Calculated properties

Formula	Theory	Remark	Γ_hop per path in the second easiest direction at 25 °C [s⁻¹]	Γ_hop per path in the second easiest direction at 100 °C [s⁻¹]	Γ_hop per path in the second easiest direction at 250 °C [s⁻¹]	Γ_hop per path in the second easiest direction at 400 °C [s⁻¹]
a single Ir adatom on Rh(110)	transition-state theory on PBEsol	the same calculation in r2SCAN+rVV10 missed its lab check on barriers; functionals disagree on its spin	2.2e-21	8.5e-15	2.8e-07	0.0041
Ni adatom on bare AlN(10-10)	transition-state theory on rev-vdW-DF2 with r²SCAN+rVV10's prefactor	the same calculation in r2SCAN+rVV10 missed its lab check on barriers; functionals disagree on its spin	2.5e-13	3.4e-08	0.025	44
a single Rh adatom on bare GaN(10-10)	transition-state theory on HSE06//r²SCAN+rVV10 with r²SCAN+rVV10's prefactor	the same calculation in r2SCAN+rVV10 missed its lab check on barriers	0.00017	0.30	1500	170000
H_1 on Mo(110)	transition-state theory on PBEsol with r²SCAN+rVV10's prefactor	the same calculation in r2SCAN+rVV10 missed its lab check on barriers	1.7e+10	6.7e+10	3.2e+11	7.8e+11
adsorbed Ag monomer on clean NiSi(010) (Miller indices referred to the Pnma cell with shortest edge b)	transition-state theory on rev-vdW-DF2 with r²SCAN+rVV10's prefactor	the same calculation in r2SCAN+rVV10 missed its lab check on barriers; the thin slab distorts; the surface is metastable, as it has a lower form	9.6	1900	760000	2.1e+07
a single Al adatom on bare Si(100), with buckled dimers (p(2×2))	transition-state theory on PBEsol with r²SCAN+rVV10's prefactor	the same calculation in r2SCAN+rVV10 missed its lab check on barriers	32000	1.6e+06	1.5e+08	1.8e+09
Ru_1 on Cu(110)	transition-state theory on r²SCAN+rVV10	this method missed its lab check on barriers; the adatom is metastable, as it's lower once it enters or rearranges the surface	2.7e-20	7.9e-14	1.9e-06	0.024
a single Mo adatom on W(211)	transition-state theory on RPBE with PBEsol's prefactor	the same calculation in r2SCAN+rVV10 missed its lab check on barriers	1.4e-31	6.8e-23	5.3e-13	1.6e-07